Simulation summary

r2SCAN with HSE06 band edges + a polaron self-interaction correction predicts that vanadium (V, which isn't a vacancy) on Si's site in 3C-SiC (space group F-43m) (remark: less sure for a partly filled d or f shell; this method missed its lab check) has a charge-state transition level (+/0) referenced to the VBM of 1.40 eV and a charge-state transition level (+/0) under the CBM of 0.83 eV.
DD-RSH-CAM predicts that Nb incorporated on the Hf sublattice (NbHf) in monoclinic HfO$_{2}$ (space group P2$_{1}$/c, No. 14) (remark: less sure for a partly filled d or f shell; this method missed its lab check) has a charge-state transition level (+/0) referenced to the VBM of 4.33 eV, a charge-state transition level (+/0) under the CBM of 2.45 eV, a charge-state transition level (0/-) referenced to the VBM of 5.12 eV and a charge-state transition level (0/-) under the CBM of 1.67 eV.